Computed values

Crystal, Symmetry, System, Theory, Remark, Result
Fe₉Co₂Pt, No. 123, "neutral cobalt vacancy (V_Co), 24-atom cell", DFT-PBEsol, -, electronic DOS in a window of about ±0.4 eV centered on the Fermi energy 0.819 states/eV per atom; electron spin polarization in an energy window around EF -16.73 %; total spin magnetic moment of the cell 52.36 μB; highest spin moment of any atom 2.773 μB
Nb₂VPt, No. 131, "zirconium incorporated on the vanadium sublattice (Zr_V), 1 in 8", DFT-PBEsol, doubtful, electronic DOS in a window of about ±0.4 eV centered on the Fermi energy 1.087 states/eV per atom; electron spin polarization in an energy window around EF 0.16 %; highest spin moment of any atom 0.696 μB
TiHf₅NbC₇, No. 8, "neutral hafnium vacancy (V_Hf) (site 5 of 5), 42-atom cell", HSE03, -, electronic DOS in a window of about ±0.4 eV centered on the Fermi energy 0.294 states/eV per atom
Mn₄CoNi₁₅, No. 123, -, HSEsol, -, electronic DOS in a window of about ±0.4 eV centered on the Fermi energy 0.271 states/eV per atom; electron spin polarization in an energy window around EF -16.68 %; highest spin moment of any atom 3.886 μB